When orthorhombic RuPt₅ (Cmmm) is calculated with PBEsol+DMFT, the largest screened d-shell local moment in the paramagnetic phase is 0.454 μ_B, the largest equal-time local magnetic moment of any d shell is 1.660 μ_B and the effective mass enhancement is 1.123. We ran PBEsol+DMFT on tetragonal Ag₂Zn₄NiFe (P4/mmm) and found that its largest screened d-shell local moment in the paramagnetic phase is 1.732 μ_B, its largest equal-time local magnetic moment of any d shell is 2.181 μ_B and its effective mass enhancement is 4.051. We ran PBEsol+DMFT on cubic Ni₃Mo (Pm3̄m) and found that its largest screened d-shell local moment in the paramagnetic phase is 0.725 μ_B, its largest equal-time local magnetic moment of any d shell is 1.910 μ_B and its effective mass enhancement is 1.516. We ran PBEsol+DMFT on orthorhombic MnNb₅ (Cmmm) and found that its largest screened d-shell local moment in the paramagnetic phase is 0.419 μ_B, its largest equal-time local magnetic moment of any d shell is 2.052 μ_B and its effective mass enhancement is 1.192.